v2-sregTM gives a (100)-oriented BaGa surface (I4/mmm) (7.3 Å thick layer) a work function of 2.96 eV. PBEsol gives Zr_Co in D019 Co₃Mo (P6₃/mmc) (substituted fraction x = 1/18) a lattice constant a of 5.102 Å, a lattice constant c of 4.105 Å, a mean distance from the doped site to its 12 nearest neighbours of 2.626 Å and a change in volume per atom of 4.231 %. PBEsol gives a (101̄0)-oriented Ba₂PdSn₆ surface (P3̄m1) (11.9 Å thick layer) (remark: doubtful) a density of states within about 0.2 eV of the Fermi level of 0.334 states/eV per atom. r²SCAN gives the (110) surface of ZrNiBi (F-43m) (4.4 Å film) a surface energy of 1.10 J/m2. BEEF-vdW gives Zr4Co3Rh3Ni6 (Fmmm) a density of states within about 0.4 eV of the Fermi level of 0.810 states/eV per atom, a spin polarisation near the Fermi level of -38.19 % and a largest spin moment on one atom of 1.040 μB. r²SCAN gives a (111)-oriented Ga₂Mg₆N surface (Fm3̄m) (19.8 Å thick layer) a surface energy of 0.76 J/m2. r²SCAN gives neutral W_Nb (site 2 of 3) in Nb₅W₃ (P4/mmm) (32-atom simulation cell) a mean outward shift of the defect site's first shell of neighbours of -0.014 Å and a largest shift of a host atom of 0.026 Å. r²SCAN predicts that Au_Rh in Pt₃Rh (I4/mmm) (substituted fraction x = 1/8) has a lattice constant a of 3.914 Å, a lattice constant c of 7.838 Å, a mean distance from the doped site to its 12 nearest neighbours of 2.804 Å and a change in volume per atom of 0.788 %. r2SCAN+rVV10 predicts that Br_Ag in silver(I) tricyanomethanide (AgC₄N₃) (Ima2) (substituted fraction x = 1/4) has a substitution energy of 1.19 eV. MS0 predicts that As_Si (next to 6 Si) in GeSi₇ (R3̄m) (substituted fraction x = 1/28) has a density of states within about 0.4 eV of the Fermi level of 0.431 states/eV per atom. HSE06 predicts that Ba₂Bi₂Mg (Ibam) has a calculated band gap of 1.10 eV. r²SCAN gives neutral Teᵢ in Cd₅Se₆Te₂Zn₃ (R3m) (48-atom host supercell, chemical potentials taken from the elemental phases) a formation energy of 1.61 eV. WC predicts that a (100)-oriented GaTi₃ surface (Pmmn) (4.6 Å thick layer) has a work function of 3.97 eV. r²SCAN gives Sn_Al (site 4 of 4) in Al₈CaMg₃ (P3m1) (substituted fraction x = 1/24) a substitution energy of 0.38 eV. PBEsol gives Ga substituting for Zn in Ba4Au3Zn (Pmm2) (1 in 4) a density of states within about 0.4 eV of the Fermi level of 0.732 states/eV per atom. HISS predicts that BaCuSbSn (Cmcm) has a calculated band gap of 0.00 eV. BEEF-vdW predicts that Ge₄Pd₂Pt (R3̄m) has a density of states within about 0.4 eV of the Fermi level of 0.362 states/eV per atom. PBEsol gives a (001)-oriented In₉Rh₂ surface (P2₁/c) (4.8 Å thick layer) a work function of 4.12 eV. r²SCAN predicts that neutral In_As (site 5 of 5) in As₅In₆N (P3m1) (36-atom simulation cell) has a mean outward shift of the defect site's first shell of neighbours of 0.118 Å and a largest shift of a host atom of 0.269 Å. r²SCAN gives Sb_Mg in wurtz-stannite Cu₂MgS₄Si (substituted fraction x = 1/4) a net spin moment of the cell of 1 μB and a largest spin moment on one atom of 0.327 μB. SevenNet-0 (machine-learned potential) gives neutral Nᵢ in InNb₁₅ (Pm3̄m) (Nb-rich limit, 32-atom supercell) a formation energy of -2.01 eV. PBEsol gives Au_Ge in nickel orthogermanate (Ni₂GeO₄) (Fd3̄m) (substituted fraction x = 1/4) a net spin moment of the cell of 12.96 μB and a largest spin moment on one atom of 1.458 μB. PBEsol predicts that a (110)-oriented Fe₃Ni₇ surface (C2/m) (13.4 Å thick layer) has a surface energy of 2.83 J/m2. MACE-MPA-0 (machine-learned potential) predicts that BGaIn₂NP₃ (P1) has a volume of 17.9 Å³/atom.